First-principles data

the reaction MoOCl4* → MoOCl3* + Cl* on Mo(321) precovered with 7.2 CO per nm², 1.11 nm² cell; rev-vdW-DF2 (remark: this method missed its lab check on clean surfaces' barriers; the layer rearranges into a higher form than its reference, and a lower one may exist; it may split as it lands); activation barrier relative to the adsorbed reactant 0.34 eV
CCH2CHCCCHCHC(a) → CCH2CHCC(a) + CHCHC(a) on the iridium (100) surface; optB88-vdW//rev-vdW-DF2 (remark: the same calculation in rev-vdW-DF2 missed its lab check); activation barrier relative to the adsorbed reactant 1.69 eV